wet-chemical oxidation of the Ge-Si bond in SiGe (GeH3-SiH3 cluster) by F⁻-containing aqueous H2O2, nonconcerted oxidation, 3 additional explicit H₂O, 1 M preformed etchant complex; PBE0-D3(BJ)/SMD//B3LYP-D4 (remark: this method missed its lab check; no saddle was found, so a constrained structure stands in for it; in ωB97M-V/SMD it lies below a neighboring minimum, so is no barrier from that side); Gibbs energy of the third activated complex (Si-O bond forming) minus the summed Gibbs energies of the individual reactants at 25 °C: 61.3 kJ mol⁻¹
hexagonal lanthanum sesquioxide (P-3m1), Zr(La)–O(i) center, charge +2, spin 1/2, about C1 symmetry, nucleus: Zr with 6 O at 2.05 to 2.33 Å, part of the defect, 2.33 Å from the atom with the most spin; HSE06 hybrid DFT (remark: the isotropic part is numerically unsure by about 3 MHz; the isotropic part lacks core polarization); ⁹¹Zr hyperfine interaction tensor eigenvalue closest to zero: 8.38 MHz; ⁹¹Zr hyperfine interaction tensor eigenvalue of second-largest magnitude: 8.75 MHz; largest-magnitude principal value of the ⁹¹Zr hyperfine tensor: 9.27 MHz